DFT results

Ti$_3$Co$_3$Ge$_2$Si (P$\bar{6}$2m, no. 189) was studied in DFT (PBEsol), where its density of electronic states g(E) within roughly 0.2 eV on either side of the Fermi level equals 0.845 states/eV per atom, its spin polarization around the Fermi energy equals 3.19 % and its largest on-site spin moment equals 0.090 Bohr magnetons.
Within LAK, CrFeBr$_4$ (Cm, no. 8) is found to have a density of electronic states g(E) within roughly 0.2 eV on either side of the Fermi level of 0.554 states/eV per atom, a spin polarization around the Fermi energy of -57.60 % and a largest on-site spin moment of 3.765 Bohr magnetons.
TiMoS2Se2 (P3m1) (-1.5% uniaxial strain along [1-100]) was studied in DFT (PBE) (remark: doubtful), where its density of electronic states g(E) within roughly 0.2 eV on either side of the Fermi level equals 0.213 states/eV per atom.
Within DFT (PBEsol), ordered Sn$_{0.5}$Si$_{0.5}$Sb (P4/mmm, no. 123) is found to have a density of electronic states g(E) within roughly 0.2 eV on either side of the Fermi level of 0.572 states/eV per atom.
Within DFT (PBEsol), Ca$_3$Pb (Pm$\bar{3}$m, no. 221) (+0.8% uniaxial strain along [001]) (remark: doubtful) is found to have a density of electronic states g(E) within roughly 0.2 eV on either side of the Fermi level of 0.286 states/eV per atom.
CaN$_2$ (I4/mmm, no. 139) was studied in DFT (PBEsol), where its density of electronic states g(E) within roughly 0.2 eV on either side of the Fermi level equals 0.429 states/eV per atom and its mean carrier speed at the Fermi energy equals 5.668 10⁵ m/s.
Within LAK, PtMoS$_2$Te$_2$ (P3m1, no. 156) is found to have a density of electronic states g(E) within roughly 0.2 eV on either side of the Fermi level of 0.523 states/eV per atom.
ordered Hf$_{0.5}$Zr$_{0.5}$N (P$\bar{6}$m2, no. 187) was studied in SCAN, where its density of electronic states g(E) within roughly 0.2 eV on either side of the Fermi level equals 0.242 states/eV per atom.
In$_2$CuSn (C2/m, no. 12) (at 0.5 GPa) was studied in DFT (PBE), where its density of electronic states g(E) within roughly 0.2 eV on either side of the Fermi level equals 0.404 states/eV per atom and its mean carrier speed at the Fermi energy equals 10.93 10⁵ m/s.
Within DFT (LDA), NiAl (R$\bar{3}$m, no. 166) (started as C2/m) is found to have a density of electronic states g(E) within roughly 0.2 eV on either side of the Fermi level of 0.403 states/eV per atom and a mean carrier speed at the Fermi energy of 6.264 10⁵ m/s.
ZrPtNi$_2$Si$_4$ (Pm, no. 6) was studied in DFT (LDA), where its density of electronic states g(E) within roughly 0.2 eV on either side of the Fermi level equals 0.383 states/eV per atom.
Li$_2$AuSb (F$\bar{4}$3m, no. 216) (+1.6% uniaxial strain along [111]) was studied in DFT (PBEsol), where its density of electronic states g(E) within roughly 0.2 eV on either side of the Fermi level equals 0.083 states/eV per atom, its E$_{strained}$ − E$_{unstrained}$ equals 1.451 meV atom⁻¹ and its tension-positive uniaxial stress equals 1.790 GPa.
Ti$_3$Ir$_3$GeSi$_2$ (P$\bar{6}$2m, no. 189) was studied in WC, where its density of electronic states g(E) within roughly 0.2 eV on either side of the Fermi level equals 0.678 states/eV per atom.
Within DFT (PBEsol), a two-dimensional (2D) nanosheet of MoTiSe$_4$ (on the lattice of HfTiSe4) is found to have a density of electronic states g(E) within roughly 0.2 eV on either side of the Fermi level of 0.697 states/eV per atom, a spin polarization around the Fermi energy of -2.36 % and a largest on-site spin moment of 0.413 Bohr magnetons.
ReSSe (P-6m2) (on the lattice of WSSe) was studied in PBE+D3(BJ), where its density of electronic states g(E) within roughly 0.2 eV on either side of the Fermi level equals 0.852 states/eV per atom, its spin polarization around the Fermi energy equals 12.60 % and its largest on-site spin moment equals 0.322 Bohr magnetons.
WCrGe2Si2 (Amm2) (+1% biaxial strain in the (001) plane) was studied in r2SCAN+SOC (remark: doubtful), where its density of electronic states g(E) within roughly 0.2 eV on either side of the Fermi level equals 0.102 states/eV per atom.
Au$_3$Cu (Pm$\bar{3}$m, no. 221) (+1.5% biaxial strain in the (001) plane) was studied in DFT (r2SCAN), where its density of electronic states g(E) within roughly 0.2 eV on either side of the Fermi level equals 0.238 states/eV per atom, its mean carrier speed at the Fermi energy equals 9.840 10⁵ m/s, its E$_{strained}$ − E$_{unstrained}$ equals 2.864 meV atom⁻¹ and its average in-plane stress (σ$_{xx}$ + σ$_{yy}$)/2 (tensile > 0) equals 1.658 GPa.
Within GFN1-xTB (tight binding), Ti$_4$O$_5$ (I4/m, no. 87) is found to have a density of electronic states g(E) within roughly 0.2 eV on either side of the Fermi level of 1.949 states/eV per atom.
HfN (Fm$\bar{3}$m, no. 225) (on the lattice of TiN) was studied in DFT (LDA), where its density of electronic states g(E) within roughly 0.2 eV on either side of the Fermi level equals 0.239 states/eV per atom and its mean carrier speed at the Fermi energy equals 13.05 10⁵ m/s.
Within DFT (PBEsol), MnP-type PtGe (Pnma) (-1% uniaxial strain along [010]) is found to have a density of electronic states g(E) within roughly 0.2 eV on either side of the Fermi level of 0.242 states/eV per atom, an E$_{strained}$ − E$_{unstrained}$ of 0.365 meV atom⁻¹ and a tension-positive uniaxial stress of -0.969 GPa.
Within DFT (PBE), MnSn$_2$ (I4/mcm, no. 140) (+1% uniaxial strain along [100], other dimensions held) is found to have a density of electronic states g(E) within roughly 0.2 eV on either side of the Fermi level of 0.557 states/eV per atom, a spin polarization around the Fermi energy of -22.36 %, a largest on-site spin moment of 2.393 Bohr magnetons, an E$_{strained}$ − E$_{unstrained}$ of 0.724 meV atom⁻¹ and a tension-positive uniaxial stress of 1.460 GPa. In the lab, unstrained MnSn2 (I4/mcm) shows an ordered moment of 2.33 μB (for Mn).
Mg$_2$NbTe$_2$ (P6$_3$/mmc, no. 194) was studied in PBE+D3(BJ) (remark: doubtful), where its density of electronic states g(E) within roughly 0.2 eV on either side of the Fermi level equals 1.553 states/eV per atom.
Within DFT (PBEsol), SiC (Cm, no. 8) (-0.8% uniaxial strain along [010]) is found to have a density of electronic states g(E) within roughly 0.2 eV on either side of the Fermi level of 0.222 states/eV per atom, an E$_{strained}$ − E$_{unstrained}$ of 0.555 meV atom⁻¹ and a tension-positive uniaxial stress of -1.504 GPa.
Within DFT (PBEsol), IrWO$_5$ (I4mm, no. 107) is found to have a density of electronic states g(E) within roughly 0.2 eV on either side of the Fermi level of 0.638 states/eV per atom.
Se (Pm$\bar{3}$m, no. 221) was studied in LAK, where its density of electronic states g(E) within roughly 0.2 eV on either side of the Fermi level equals 0.448 states/eV per atom.
Ru$_2$RhNiAl$_4$ (R$\bar{3}$m, no. 166) was studied in DFT (PBE), where its density of electronic states g(E) within roughly 0.2 eV on either side of the Fermi level equals 0.194 states/eV per atom.
Within revPBE, ReIrCu2As6 (R-3) (at 4 GPa) is found to have a density of electronic states g(E) within roughly 0.2 eV on either side of the Fermi level of 0.615 states/eV per atom.
Within r2SCAN+rVV10, Pt$_3$PdGe$_2$Si$_2$ (Pm, no. 6) (+1.5% biaxial strain in the (010) plane, other dimensions held) is found to have a density of electronic states g(E) within roughly 0.2 eV on either side of the Fermi level of 0.263 states/eV per atom.
Within DFT (PBEsol), WC (P6$_3$mc, no. 186) (on the lattice of WN) (remark: doubtful) is found to have a density of electronic states g(E) within roughly 0.2 eV on either side of the Fermi level of 0.229 states/eV per atom and a mean carrier speed at the Fermi energy of 3.897 10⁵ m/s.
MnFeNi$_6$ (P4/mmm, no. 123) was studied in optB86b-vdW, where its density of electronic states g(E) within roughly 0.2 eV on either side of the Fermi level equals 0.760 states/eV per atom, its spin polarization around the Fermi energy equals -36.27 % and its largest on-site spin moment equals 3.231 Bohr magnetons.
rock-salt TiN was studied in r2SCAN+rVV10, where its density of electronic states g(E) within roughly 0.2 eV on either side of the Fermi level equals 0.403 states/eV per atom, its mean carrier speed at the Fermi energy equals 7.331 10⁵ m/s, its arithmetic mean of the Voigt and Reuss shear moduli equals 207.7 GPa, its Hill-averaged Young's modulus equals 506.9 GPa, its C11 equals 638.9 GPa and its C12 equals 133.9 GPa. When TiN (Fm-3m) is measured, the shear modulus is 173 GPa (Brillouin scattering), the Young's modulus is 350 GPa, the C11 is 625 GPa (cubic) and the C12 is 165 GPa (cubic).
Within DFT (LDA), LaRu$_3$As$_2$ (P6/mmm, no. 191) is found to have a density of electronic states g(E) within roughly 0.2 eV on either side of the Fermi level of 0.663 states/eV per atom.